First-principles data

When the reaction Ge2H6(g) + H* → GeH3* + GeH4(g) (exchange with a surface group; the two bonds swap partners) at a surface Si atom on H-covered Si(001)-2×1, strained by −3.0% in its plane (slab model with a 2.22 nm² lateral cell) is calculated with r2SCAN+rVV10 (remark: not checked against measurements), the adsorption energy prior to reaction, negative for binding is -0.30 eV, the energy of reaction between isolated reactants and isolated products is -0.14 eV, the reaction energy to the adsorbed product state, referenced to the separated reactants, before desorption is -0.32 eV and the energy of desorption of the gaseous product is 0.18 eV.

We ran ωB97M-V/SMD//B3LYP-D4 with 12 explicit outer waters on [Ni(H2PO4)(H2O)5]⁺(aq) (octahedral, triplet, ligand bound by 1 phosphoryl O, protonated at phosphoryl O ×2; ligand, in any protonation state: phosphate) and found that its combined IAO charge of all outer-sphere H2O molecules is 0.40 e.

When an In atom (bonded to 7 O; to 6 O without the defect; 3.64 Å from the defect) at an O vacancy holding one H (charge +1; as H on metal; the missing O was bonded to 2 Ga and 1 Zn; nearest metals Ga at 1.7 Å, Zn at 1.8 Å, Ga at 2.1 Å, Zn at 3.6 Å and In at 3.6 Å) in a-InGaZnO4 (cooling rate 3 K/ps) is calculated with LAK on r2SCAN geometries (remark: such values missed their lab check, which had only other elements; a learned potential made the glass; includes a lasting rearrangement of the glass), the indium-115 quadrupolar coupling C_Q is -78 MHz.

We ran DFT (r2SCAN) on 1/6[-1-12](111) slip in hafnium carbide [Fm-3m] (remark: not checked against measurements; the energy rises all the way to the end) and found that its γ_us (normal relaxation only) is 2934 mJ/m² and its fractional slip displacement at the energy maximum, relaxed only along the plane normal is 1.

We ran PBE0-D3(BJ)//ωB97X-D3(BJ) on the gas-phase silylation reaction Ta(N(CH3)2)5 + SiH4 → Ta(N(CH3)2)4(SiH3) + HN(CH3)2 (remark: not checked against measurements) and found that its H(products) − H(reactants) at 298 K is 50.6 kJ/mol.

When an O atom (bonded to 2 In and 2 Zn; 3.03 Å from the defect) at an O vacancy (charge 0; the missing O was bonded to 4 In; nearest metals In at 1.7 Å, In at 1.9 Å, In at 2.4 Å, In at 2.7 Å and In at 3.5 Å) in amorphous In-Ga-Zn oxide (In:Ga:Zn = 4:1:1) is calculated with HSE06 on r2SCAN geometries (remark: such values missed their lab check; a learned potential made the glass; the sign means little, as η is near 1), the NQCC C_Q for ¹⁷O is 3.94 MHz.

When the first intermediate in the aqueous cleavage of the Si-O bond of SiF3-OSO2OH (a cluster model of SiO2 in sulfuric acid) by water (3 further explicit waters, in pure water, associative path; at this point: adduct) is calculated with ωB97M-V/SMD//B3LYP-D4, the Wiberg index of the scissile Si–O bond to the leaving group is 0.66, the net atomic charge of the silicon centre from intrinsic atomic orbitals is 2.05 e and the IAO charge on the leaving O is -0.97 e.

When carbon interstitial in the subsurface region of Ru(0001) (1.7 carbon atoms per nm², in the most stable of the sites lying 2.15 to 4.3 Å under the surface) is calculated with rev-vdW-DF2, the maximum atomic displacement d_max in the host is 0.14 Å and the host deformation energy is 0.81 eV.

We ran r2SCAN+rVV10 on the reaction H2O(g) → OH* + H* (dissociative adsorption) at neighbouring atoms of two dimers in one row (bare Ge and bare Ge) on clean Ge(001)-2×1 (2.56 nm² cell) and found that its d_O-Ge (new bond, final state) is 1.81 Å and its d_H-Ge (new bond, final state) is 1.54 Å.

We ran HSE06 on r2SCAN geometries on a recoiling Si atom in SiC [P63mc] (4H polytype, on one of the polytype's inequivalent sites, bonded to 4 C, 192-atom cell at 0 K, kicked along [-0.2 -0.8 1 0.35], 54° from pointing at a bonded neighbour, on a line that passes 0.7 Å from the Si atom 4.3 Å ahead, one trajectory after a recoil of 67.5 eV) (remark: not checked against measurements) and found that its stored energy E_stored of the displacement damage after structural relaxation is 17.83 eV.

When Y2Ni12As7 [P-6] (crystal structure from r2SCAN) is calculated with r2SCAN + spin-orbit coupling + Boltzmann transport with a constant mean free path (remark: not checked against measurements), the transverse orbital magnetoresistance Δρ/ρ at Bλ = 100 T nm (averaged over three axes) is 2.2 %, the transverse orbital magnetoresistance Δρ/ρ at Bλ = 1000 T nm (averaged over three axes) is 76 %, the longitudinal Lorentz-force magnetoresistance Δρ/ρ_0 (three-axis mean, B × mean free path = 100 T nm) is 1.1 % and the longitudinal Lorentz-force magnetoresistance Δρ/ρ_0 (three-axis mean, B × mean free path = 1000 T nm) is 22 %.

We ran r2SCAN+rVV10//rev-vdW-DF2 on atomic Cl adsorbed on Sc/Si-terminated ScSi(010) (axes c < a < b) (remark: the same calculation in rev-vdW-DF2 missed its lab check on binding energies; the program warned about an electronic state) and found that its Gibbs adsorption energy within the harmonic approximation at 200 °C and 10 Pa is -3.98 eV, its Gibbs adsorption energy within the harmonic approximation at 300 °C and 10 Pa is -3.78 eV and its Gibbs adsorption energy within the harmonic approximation at 400 °C and 10 Pa is -3.57 eV.

When the etch step (*O)SiF3 + NH3(g) → *OH + SiF3(NH2)(g) (NH3 breaking the last Si-O back bond; once the site has reacted with 1 HF) on (0001)-oriented α-quartz (SiO2) with 9.7 × 10¹⁴ geminal surface hydroxyls per cm² (simulation box with 1.44 nm² in-plane area) is calculated with rev-vdW-DF2//r2SCAN+rVV10 (remark: r2SCAN+rVV10 missed its lab check on barriers; a better way to the gas may need less; a higher saddle may lie on the way), the effective activation energy E_a,eff (largest rise from any state to any subsequent state, desorption included) is 1.49 eV.

When a Br atom (bonded to Hf; accepting 2 H bonds from O; one of 4 alike) of intact adsorbed HfBr4 on hydroxylated α-Al2O3(0001), with 15.3 bridging OH per nm² (coverage 0.73 per nm²) is calculated with PBEsol ΔSCF on r2SCAN+rVV10 geometries (remark: not checked against measurements), the E_B(Br 3d5/2) − E_B(Br 3d5/2, Br bonded to Hf in HfBr4 gas) is -3.69 eV.

When H2S on NH2/NH-covered amorphous Si3N4 (4.3 and 4.3 per nm², respectively) (molecular adsorption, coverage 0.86 nm⁻²) is calculated with r2SCAN+rVV10 (remark: not checked against measurements; one small patch, and a learned potential made the glass; the surface is metastable, as it has a lower form), the E_slab+ads − E_slab − E_ads,free is -0.53 eV.

We ran rev-vdW-DF2 with HSE06 band edges on interstitial K in rutile TiO2 [P42/mnm] (with the pure elements as reservoirs) (remark: a lower state may be missing; not checked against measurements) and found that its formation energy (E_F = E_g/2) is 1.73 eV and its q minimizing the formation energy E_f(q) at E_F = E_g/2 above the VBM is 1 e.